We ran Meep, on r2SCAN with the gap of HSE06 on ZnSn2Cl6 (space group P1, No. 1) and found that its polarization extinction ratio (PER) of the wire grid at 193 nm is 30.8 dB and its optical transmission through the wire-grid polarizer (WGP) at 193 nm is 29 %.
When CuVF5 (space group C2/c, No. 15) (temperature: 300) is calculated with r²SCAN, the four-phonon scattering fraction for heat-carrying modes at room temperature from the Boltzmann transport equation with r2SCAN is 21.3 % and the thermal-conductivity-weighted median phonon mean free path at room temperature from r2SCAN BTE calculations is 4.9 nm.
We ran HSE06 with spin-orbit coupling where it matters, averaged at 300 K, over all directions on Si4BC4P (space group R3m, No. 160) and found that its HSE06 mean hole effective mass mh* is 0.73 mₑ.
When Ti3NbN4 (space group Pm-3m, No. 221) is calculated with r²SCAN, the electrical resistivity of a square nanowire 8 nm wide at room temperature (r2SCAN, with any SOC correction) is 30.2 μΩ·cm, the electron Drude lifetime τD at room temperature from r2SCAN, with spin–orbit correction if any is 2.7 fs, the ρph(77 K) from Ziman's resistivity formula is 3.21 μΩ·cm, the plasma frequency ωp (r²SCAN, with any spin-orbit correction) is 8.38 eV, the r2SCAN phonon-limited temperature coefficient of resistivity α at room temperature with any correction for spin-orbit coupling is 0.391 % per K and the r2SCAN electrical resistivity anisotropy ratio (max/min, including any SOC correction) is 1.00.
We ran r2SCAN+rVV10 on LiZr2RhIrCuSn2 (space group P-4m2, No. 115) and found that its calculated Eg is 0.0 eV.
We ran revTPSS on TaW3Cu (space group P4/nmm, No. 129) and found that its E_form is 0.0 eV/atom.
When ZnSc4N3 (10-12) (space group P63/mmc, No. 194) is calculated with r²SCAN, the specific surface energy is 1.6 J/m².
We ran r2SCAN+rVV10 on Si2TeS3 (space group P2221) and found that its V/N is 25 A^3/atom.
When MgNi4H4 (space group I4/m, No. 87) is calculated with GGA-PBEsol, the magnetization M is 0.0 μB/atom.
When K2MnV2O7 (space group P-421m, No. 113) (temperature: 300) is calculated with Boltzmann equation in r2SCAN+rVV10 (remark: without scattering by spins), the r²SCAN+rVV10 κl,avg at room temperature is 0.92 W/m·K, the κ_lat along the lowest-conductivity axis (T = 300 K, BTE, r²SCAN) is 0.57 W/m·K and the lattice thermal conductivity anisotropy ratio κ_max/κ_min at room temperature (BTE, r2SCAN) is 1.91.
When Li6GeSbSe2 (space group I4/mmm, No. 139) is calculated with r²SCAN, the width of the photon-energy range with indefinite permittivity is 2.01 eV, the CIELAB chroma C*ab is 20, the L* value is 77, the a* is -1, the b* component in CIE L*a*b* color space is 20 and the minimum principal-axis plasma energy ħω_p,min is 0.93 eV.
We ran r2SCAN+rVV10 on CuAuGaAlTe4 (space group I-4, No. 82) and found that its calculated Eg is 0.7 eV.